HSEsol predicts that the (010) surface of AgHg2InS4 in Cm (4.1 Å film) (remark: doubtful: it includes the strain energy of another functional's geometry) has a surface energy of 0.25 J/m². HSE06 gives the (100) facet of orthorhombic In4GaAsSb4 in Imm2 (9.0 Å thick film) (remark: doubtful: it includes the strain energy of another functional's geometry) a surface energy of 0.43 J/m². r²SCAN+rVV10+SOC predicts that the (110) surface of Hf2RhZn in P4/mmm (11.6 Å film) (remark: doubtful: it includes the strain energy of another functional's geometry) has a surface energy of 2.07 J/m². SevenNet-0 (machine-learned potential) gives the (100) facet of tetragonal Co-Ni compound CoNi4 in I4/m (8.2 Å thick film) a surface energy of 2.19 J/m². PBEsol predicts that the (010) facet of rhombohedral Cd5Se3Te2 in R3m (4.4 Å thick film) has a surface energy of 0.24 J/m². r²SCAN+D3(BJ)+SOC gives the (0001) surface of Fr3As in P63/mmc (17.0 Å film) (remark: doubtful: it includes the strain energy of another functional's geometry) a surface energy of 0.21 J/m². r²SCAN+D4+SOC predicts that the (11-20) facet of trigonal HgZnSeTe in P3m1 (6.4 Å thick film) (remark: doubtful: it includes the strain energy of another functional's geometry) has a surface energy of 0.26 J/m². BEEF-vdW predicts that the (100) facet of orthorhombic TeSO4 in Ima2 (9.9 Å thick film) (remark: doubtful: it includes the strain energy of another functional's geometry) has a surface energy of 0.44 J/m². r2SCAN predicts that the (11-20) facet of rhombohedral Sc-Ir-Ag compound Sc4Ir3Ag in R-3m (11.4 Å thick film) has a surface energy of 1.60 J/m². r2SCAN predicts that the (010) facet of orthorhombic Zr-Ga compound ZrGa2 in Cmmm (6.4 Å thick film) has a surface energy of 1.24 J/m². HSE06 predicts that the (010) surface of CrPdAs in Pnma (3.8 Å film) (remark: doubtful: it includes the strain energy of another functional's geometry) has a surface energy of 1.04 J/m². PET-OMAD-S (machine-learned potential) gives the (10-10) facet of hexagonal Mg-Ru-Ga compound Mg2RuGa in P6_3/mmc (7.5 Å thick film) a surface energy of 1.52 J/m². HISS gives the (110) surface of CaNiIn4 in Cmcm (4.2 Å film) (remark: doubtful: it includes the strain energy of another functional's geometry) a surface energy of 0.93 J/m². SOGGA predicts that the (001) facet of tetragonal titanium nickel phosphide (TiNi4P2) in P4_2/mnm (3.5 Å thick film) (remark: doubtful: it includes the strain energy of another functional's geometry) has a surface energy of 2.29 J/m². SG4 gives the (010) facet of monoclinic cesium strontium tin selenide (Cs2SrSn2Se4) in C2/m (8.5 Å thick film) (remark: doubtful: the cells may differ in a second way, such as a distortion that only some of them made, so their differences needn't come from the stated change) a surface energy of 0.29 J/m². TM gives the (001) surface of Sr3MgIn in Cmcm (11.5 Å film) (remark: doubtful: it includes the strain energy of another functional's geometry) a surface energy of 0.59 J/m². r2SCAN gives the (11-20) facet of trigonal scandium hafnium tin carbide (Sc3HfSn2C2) in P3m1 (8.3 Å thick film) a surface energy of 1.79 J/m². r2SCAN gives the (010) facet of orthorhombic Co-Ni compound CoNi5 in Cmmm (10.4 Å thick film) a surface energy of 2.50 J/m². r²SCAN+rVV10 predicts that the (101) facet of tetragonal Ti-W-Ir compound Ti3WIr2 in P4/mmm (8.8 Å thick film) has a surface energy of 3.30 J/m². TPSS predicts that the (100) surface of Mg2SSe in Pmmn (3.8 Å film) (remark: doubtful: it includes the strain energy of another functional's geometry) has a surface energy of 0.63 J/m². PBEsol gives the (100) facet of orthorhombic Ba4AsBr5 in Immm (9.7 Å thick film) a surface energy of 0.41 J/m². WC gives the (110) facet of tetragonal Zr-Ti-Co-Pd compound ZrTiCoPd in P4mm (8.3 Å thick film) (remark: doubtful: it includes the strain energy of another functional's geometry) a surface energy of 1.82 J/m². PET-MAD-S 1.6 (machine-learned potential) predicts that the (110) facet of monoclinic zirconium tantalum carbide (ZrTaC) in C2/m (9.1 Å thick film) has a surface energy of 2.94 J/m². r2SCAN gives the (11-20) facet of rhombohedral Mg-Pd-Au compound Mg4Pd3Au in R-3m (11.2 Å thick film) a surface energy of 1.11 J/m². PET-OMat-S (machine-learned potential) predicts that the (101) facet of tetragonal Ti-Cr compound Ti2Cr in I4/mmm (11.6 Å thick film) has a surface energy of 2.32 J/m². LDA gives the (100) facet of orthorhombic Ba-Mg-Au compound BaMg5Au2 in Immm (10.8 Å thick film) (remark: doubtful: it includes the strain energy of another functional's geometry) a surface energy of 0.98 J/m². r²SCAN+SOC gives the (001) facet of orthorhombic uranium molybdenum carbide (UMoC2) in Pnma (5.5 Å thick film) (remark: doubtful: it includes the strain energy of another functional's geometry) a surface energy of 3.12 J/m². HSE12s gives the (010) facet of orthorhombic magnesium cadmium sulfide (MgCd2S3) in Cmc2_1 (7.1 Å thick film) (remark: doubtful: it includes the strain energy of another functional's geometry) a surface energy of 0.44 J/m². PBEsol predicts that the (11-20) facet of trigonal Mg-Ir-Sn compound MgIr2Sn2 in P-3m1 (8.9 Å thick film) has a surface energy of 1.19 J/m². LDA predicts that the (010) facet of orthorhombic Ti-Mo compound TiMo3 in Immm (8.8 Å thick film) (remark: doubtful: it includes the strain energy of another functional's geometry) has a surface energy of 3.10 J/m². SevenNet-0+D3(BJ) (machine-learned potential) predicts that the (001) facet of monoclinic sodium titanium oxide (Na2TiO3) in C2/c (10.0 Å thick film) has a surface energy of 1.18 J/m². PET-OMat-S (machine-learned potential) predicts that the (10-10) facet of hexagonal Cu-Al compound Cu3Al in P6_3/mmc (8.9 Å thick film) has a surface energy of 1.43 J/m².